First-principles data

rhombohedral Cu9LaSr2 (R-3m, no. 166); r2SCAN meta-GGA; Drude plasma energy ħΩ_p 3.36 eV; RMS Fermi velocity 3.68 ×10⁵ m/s; product of electrical resistivity ρ and carrier mean free path λ 18.0 ×10⁻¹⁶ Ω m²; minimum plasma frequency 3.21 eV; Drude plasma energy (maximum over directions) 3.64 eV; resistivity–mean free path product along the best axis 17.0 ×10⁻¹⁶ Ω m²